Calculated properties

* ScNi4Zn (F-43m): SevenNet-0 (machine-learned potential) bulk modulus K 163 GPa